DFT results

| compound | symmetry | case | theory | remark | result |
|---|---|---|---|---|---|
| O-site-doped In2O3 (Ia-3) with [Br]/([Br] + [O]) = 2.08% (9.5×10²⁰ cm⁻³) | - | neutral dopants in a periodic supercell, undoped r2SCAN lattice parameters, without SOC | LAK on r²SCAN geometries | not checked against measurements | Fermi level position above the CBM (pristine host, same electron density, compensating jellium) 1.174 eV |
| amorphous ternary oxide containing indium and zinc in a mole ratio of 1 to 2 | - | O atom (of a hydroxyl; neighbours In at 2.10 Å (which has 6 O), Zn at 2.11 Å (4 O), Zn at 2.43 Å (5 O); H at 0.968 Å; 0.97 Å from the defect) at interstitial H (charge +1; as a hydroxyl; nearest metals Zn at 2.5 Å, In at 2.6 Å, Zn at 2.6 Å, Zn at 2.6 Å and In at 3.0 Å), 1 eV broadening applied, energy calibrant: measured ZnO peak | LAK with a full core hole on r²SCAN geometries | such values missed their lab check; a learned potential made the glass; includes a lasting rearrangement of the glass | E_onset (O K-edge, σ = 0.25 Mb) 533.12 eV; centroid energy of the O K-edge absorption spectrum between 528 and 548 eV 539.28 eV; photon energy of the 1st of 3 absorption maxima at the oxygen K edge 535.2 eV; energy position of oxygen K-edge XANES peak 2 of 3 539.4 eV; O K-edge XANES peak position (peak 3 of 3) 542.6 eV |
| a bilayer of H-WSeTe (Se-W-Te from the bottom) in AbA AbA stacking | - | sites lettered from the bottom, anions in capitals | LDA | not checked against measurements | ΔE_tot w.r.t. AbA BcB stacking 82.75 meV per unit cell; spacing of the atomic planes bounding the van der Waals gap 3.968 angstrom; electrostatic potential difference (vacuum above minus vacuum below) 1256.6 mV |
| gas-phase dissociative electron attachment e⁻ + YCl3(PMe3) → YCl2(PMe3) + Cl⁻ | - | - | PBE0-D3(BJ)//ωB97X-D3(BJ) | not checked against measurements | 0 K thermochemical limit for the reaction 2.20 eV |
| zincblende SiGe | - | Pd substituting for Si, an ordered alloy, charge -1, spin 1/2, about C1 symmetry, nucleus: Si with 4 Ge at 2.40 to 2.41 Å, 3.99 Å from the atom with the most spin, mean of 2 alike | HSE06 | not the lowest state that a search found; the ground state is unsure; sensitive to the k-mesh; rough, as it's sensitive to the k-mesh; the isotropic part lacks core polarization | ²⁹Si isotropic hyperfine coupling constant -23.1 MHz; ²⁹Si anisotropic hyperfine parameter b (with A∥ = a + 2b) -3.04 MHz |
| bare WC(0001), ending in W | - | ordered monolayer of the phosphonic acid C4H11O3P (R-PO(OH)2 → RPO3H* + ½ H2, R = butyl), 3.9 molecules per nm², 2 per cell | rev-vdW-DF2 | this kind of calculation missed its lab check; such changes were mostly too negative | WF shift vs. uncoated substrate -2.76 eV |
| HfZrO4 | P21 | Li on Hf's site, an ordered alloy | r²SCAN with HSE06 band edges | a further charge may be stable | max. stable charge state q 1 e; lowest value of q among the stable charge states -3 e |
| reaction Al(CH3)2Cl* → Al(CH3)Cl* + CH3* on Al-terminated RuAl(100) precovered with 6.5 CH3 per nm² | - | in-plane cell area 1.07 nm² | RPBE//rev-vdW-DF2 | an adsorbed state may be short-lived; the saddle has no imaginary mode on a rigid slab; the layer rearranges into a higher form than its reference, and a lower one may exist; the reactant is unbound in this method, so this means little | activation barrier relative to the adsorbed reactant 2.78 eV |